Simulation summary

B2GP-PLYP-D3(BJ)//ωB97X-D3(BJ) run on dissociative electron capture by Ir(O2CH) in the gas phase to form Ir⁻ and O2CH (remark: not checked against measurements; a ground state's spin is unsure) finished: thermochemical reaction threshold ΔE(0 K) = 1.77 eV
CCSD(T)//ωB97X-D3(BJ) run on the gas-phase dissociative electron attachment e⁻ + CClBrI2 → CClBrI⁻ + I (remark: not checked against measurements) finished: thermochemical reaction threshold ΔE(0 K) = -0.72 eV
ωB97M-V//ωB97X-D3(BJ) run on gas-phase dissociative electron attachment e⁻ + Ir(EtCp)(cod) → Ir(cod)⁻ + EtCp, cod: 1,5-cyclooctadiene (remark: not checked against measurements) finished: thermochemical reaction threshold ΔE(0 K) = 4.74 eV
ωB97M-V//ωB97X-D3(BJ) run on gas-phase dissociative ionization e⁻ + TiCpBr2 → TiCpBr + Br⁺ + 2 e⁻ (remark: not checked against measurements) finished: thermochemical reaction threshold ΔE(0 K) = 15.29 eV